First-principles data

Crystal; Symmetry; Theory; Remark; Mixing enthalpy with respect to P63/mmc LiO and P63/mmc NaO [meV/atom]
NaLiO2; Cmcm; BLYP+D3; doubtful: it includes the strain energy of another functional's geometry; 99.26